Computed values

We ran r2SCAN+rVV10 on the ligand transfer O* + CF4 → O-CF3* + F*, which hands F to a top Zn atom (originally bonded to 3 O) on bare wurtzite ZnO(10-10) (1.34 nm² cell) and found that its length of the new F-Zn bond in the product is 1.90 Å and its length of the new C-O bond in the product is 1.32 Å. We ran PBE0-D3(BJ)//ωB97X-D3(BJ) on the gas-phase oxidative addition MoCp2 + Si2H6 → Mo(SiH3)2Cp2 (remark: the same calculation in ωB97M-V missed its lab check on transition metals' reaction enthalpies) and found that its reaction enthalpy at 298 K is -180.5 kJ/mol. When Ni(CH3CH(CH3)NC(CH3)NC(CH3)CH3)(iPr-amd) adsorbed on Al/Ni-terminated NiAl(110) (iPr-amd: N,N'-diisopropylacetamidinate) is calculated with optB88-vdW//rev-vdW-DF2 (remark: the same calculation in rev-vdW-DF2 missed its lab check; some starts fell apart, so it may be short-lived), the formation energy (against Ni(s), CH4(g), NH3(g) and H2(g)) is 12.09 eV. We ran ωB97M-V/SMD//B3LYP-D4 on the first transition state in the aqueous cleavage of the Si-As bond of Si(OH)3-AsH2 (a cluster model of arsenic-doped silicon) by HF (3 further explicit waters, etchant at 1 mol/L, associative path; at this point: Si-F forms) and found that its Si-As Wiberg bond order (bond to the leaving group) is 0.88, its intrinsic atomic orbital charge on the central Si is 1.62 e, its intrinsic atomic orbital charge on the leaving As is -0.13 e and its Si-F Wiberg bond order (forming bond) is 0.19. We ran optB88-vdW//rev-vdW-DF2 on the surface reaction SiH₂(ads) → SiH(ads) + H(ads) on Co/Si-terminated CoSi(100) with 12.8 Si adatoms per nm² (in-plane cell area 1.17 nm²) (remark: not checked against measurements; the surface itself rearranges; the layer rearranges into a higher form than its reference, and a lower one may exist) and found that its reaction energy (each species adsorbed separately) is 0.38 eV. We ran RPBE on r2SCAN geometries on Ru on the Ti site in hexagonal titanium diboride in P6/mmm (rich limits from the elemental reference phases or the onset of spontaneous vacancy formation, neglecting secondary compound phases) (remark: not checked against measurements; may not be converged with the cell's size) and found that its solution energy (Ti-rich, Ru from bulk Ru) is 3.75 eV and its solution energy (B-rich, Ru from bulk Ru) is 0.65 eV. We ran rev-vdW-DF2 on CH₃CH₂OH* dissociation to CH₃CH₂O* and H* on the PhEt-covered Ru(0001) surface (1.3 PhEt/nm²) (1.59 nm² cell, PhEt: ethylbenzene) and found that its O-H distance in the transition state (breaking bond) is 1.42 Å, its magnitude of the transition state's imaginary frequency (rigid slab) is 1165 cm-1, its net Bader charge on the adsorbate in the transition state is -0.40 e and its zero-point correction to the forward barrier is -0.24 eV. We ran RPBE//r2SCAN+rVV10 on the ligand transfer Cl* + Hacac → acac* + HCl, which hands acac to a top Hf atom (originally bonded to 4 O and 3 Cl) on chlorinated monoclinic HfO2(-111), with 9.2 Cl per nm² (1.31 nm² cell) (remark: not checked against measurements; includes the strain of a crowded layer) and found that its adsorption energy before reaction (negative if bound) is 0.30 eV. We ran optB88-vdW//rev-vdW-DF2 on the formation of CH₂* and OH* from CH₂OH* on the Mo/N-terminated (001) facet of β-phase Mo₂N (remark: not checked against measurements; the program warned about an electronic state) and found that its reaction energy (each species adsorbed separately) is -0.98 eV. We ran DD-PBE0 on HSE06 geometries on Al on N's site in wurtzite AlN in P63mc (charge -1, spin 1/2, about Cs symmetry, nucleus: Al with 3 N at 1.91 to 1.92 Å and 1 Al at 2.27 Å, 2.27 Å from the atom with the most spin) (remark: the isotropic part lacks core polarization) and found that its isotropic ²⁷Al hyperfine coupling a is -24.1 MHz and its axial ²⁷Al hyperfine coupling b (A∥ = a + 2b) is -1.09 MHz. We ran ωB97X-D3(BJ) on gaseous MnOCl2 (name: dichlorooxomanganese) and found that its Mn-O distance is 1.551 Å, its Mn-Cl distance (center to ligand) is 2.116 Å, its Cl-Mn-Cl angle is 125 degrees and its Cl-Mn-O angle is 117 degrees. We ran HSE06 on r2SCAN geometries on an O atom (bonded to 4 Zn; 3.18 Å from the defect) at an O vacancy holding one H (charge +1; as H on metal; the missing O was bonded to 1 Ga and 2 Zn; nearest metals Ga at 1.7 Å, Zn at 1.9 Å, Zn at 2.9 Å, Ga at 3.4 Å and Zn at 3.4 Å) in amorphous InGaZnO_x (In/Ga/Zn molar ratio 1/1/4) (remark: such values missed their lab check; a learned potential made the glass) and found that its quadrupole coupling C_Q of ¹⁷O is -2.16 MHz. We ran r2SCAN on Se on O's site in InGaZnO4 in P2/m (Ga and Zn ordered in rows, charge 0, on the O site with 1 Ga at 1.94 Å and 3 In at 2.21 to 2.23 Å) and found that its Bader charge of Ga (one atom 2.3 Å from the defect's centre) is 1.80 e, its Bader charge of In (mean over 3 atoms 2.5 Å from the defect's centre) is 1.83 e, its Bader charge of O (mean over 3 atoms 3.0 Å from the defect's centre) is -1.30 e, its Bader charge of O (mean over 2 atoms 3.1 Å from the defect's centre) is -1.28 e, its Bader charge of O (one atom 3.2 Å from the defect's centre) is -1.30 e and its Bader charge of O (mean over 5 atoms 3.3 Å from the defect's centre) is -1.29 e. When the oxidation by aqueous H₂O₂ of the Si–Si bond in silicon modeled as a SiHF₂–SiH₃ cluster (3 additional explicit water molecules, 1 M etchant, stepwise oxidation) is calculated with DLPNO-CCSD(T)/CBS//B3LYP-D4 plus ωB97M-V/SMD solvation (remark: this method missed its lab check), the Gibbs energy of the reactant complex relative to the separated reactants (25 °C) is 30.7 kJ/mol, the Gibbs energy of the first transition state relative to the separated reactants (Si-O forms and H transfer, 25 °C) is 45.3 kJ/mol, the Gibbs energy of the intermediate relative to the separated reactants (adduct, 25 °C) is 42.5 kJ/mol, the Gibbs energy of the second transition state relative to the separated reactants (Si-O forms, Si-Si breaks, O-O breaks and H transfer, 25 °C) is 64.9 kJ/mol and the Gibbs energy of the product complex relative to the separated reactants (25 °C) is -514.3 kJ/mol. When single Rh atom on freestanding GaS monolayer with one S vacancy in the top S layer is calculated with HSE06+rVV10 on r2SCAN+rVV10 geometries (remark: the same calculation in r2SCAN+rVV10 missed its lab check), the binding energy (at its deepest site, against the free atom, positive if bound) is 6.21 eV, the energy relative to the free atom (at the transition state for passing through) is -2.01 eV, the energy relative to an adatom on the pristine sheet (at its deepest site) is -4.06 eV and the energy relative to an adatom on the pristine sheet (at the transition state for passing through) is 0.14 eV. When wurtzite Al₀.₆₇Sc₀.₃₃N doped with 8.33% B on the cation sites ((0001) film, -3% biaxial strain, one Al₂₈Sc₁₆B₄N₄₈ SQS, single-domain) is calculated with PBEsol (remark: not checked against measurements), the elastic constant C11 is 294 GPa, the elastic constant C12 is 160 GPa, the elastic constant C13 is 123 GPa, the elastic constant C33 is 228 GPa and the elastic constant C44 is 69 GPa. When the gas-phase ion-pair formation e⁻ + GaH2(OSiMe3) → GaH(OSiMe3)⁺ (rearranged) + H⁻ + e⁻ is calculated with PBE0-D3(BJ)//ωB97X-D3(BJ) (remark: not checked against measurements), the thermochemical threshold energy at 0 K is 9.37 eV. When adsorbed SiHI₃ on Si-terminated Mo₅Si₃(110) is calculated with r2SCAN+rVV10//rev-vdW-DF2 (remark: the same calculation in rev-vdW-DF2 missed its lab check), the adsorption energy (negative if bound) is -0.90 eV and the formation energy (against HI(g), SiH4(g) and H2(g)) is -3.00 eV. We ran r2SCAN on Mo at the Σ9 (221)[1-10] symmetric tilt grain boundary in fcc Cu (most stable site, one solute atom per 0.77 nm²) and found that its shortest Mo-Cu distance from the solute is 2.43 Å, its Bader charge of the Mo solute is 0.63 e, its Hirshfeld magnetic moment of the Mo solute is 0.67 μB and its Voronoi volume of the Mo solute is 13.5 Å³. When the gas-phase dissociative ionization e⁻ + SiF3(OiPr) → SiF2(OiPr) + F⁺ + 2 e⁻ is calculated with PBE0-D3(BJ)//ωB97X-D3(BJ) (remark: not checked against measurements), the thermochemical threshold energy at 0 K is 24.20 eV. When the gas-phase dissociative electron attachment e⁻ + c-Si6H12 → H11Si6 (SMILES [SiH]1[SiH2][SiH2][SiH2][SiH2][SiH2]1) + H⁻ (parent molecule: cyclohexasilane) is calculated with CCSD(T)//ωB97X-D3(BJ) (remark: not checked against measurements), the thermochemical threshold energy at 0 K is 2.89 eV. When Zn on Si's site in 4H-SiC in P63mc (4H polytype, hexagonal (h) Si site, charge -2, no free-carrier scattering, 1e20 defects/cm³, averaged over directions) is calculated with r2SCAN + T-matrix and Boltzmann transport (remark: this method missed its lab check on dopants that give free carriers), the lattice thermal conductivity at 300 K (with only the defect's mass change) is 248 W/(m K). When aniline adsorbed on clean C54-TiSi₂(001) (1.57 nm² surface unit cell, gas-phase pressure of 10 Pa) is calculated with transition-state theory on r2SCAN+rVV10 (remark: not checked against measurements; includes a rearrangement of the surface; the slab has a lower form), the log10 of the equilibrium fractional coverage by the intact molecule, ignoring reactions (250 °C) is 0.0. We ran harmonic transition-state theory on optB88-vdW//rev-vdW-DF2 on the reaction Ta(CH3)3Cl2* + AlCl2* → Ta(CH3)3Cl* + AlCl3* on Al-terminated Al3Ta(110) (remark: the same calculation in rev-vdW-DF2 missed its lab check on barriers; the barrier may be too low, as DFT didn't follow the whole path; no saddle, as the path falls straight to the products) and found that its log10 of the backward rate constant in s⁻¹ (300 °C, per site at unit coverages) is -7.8.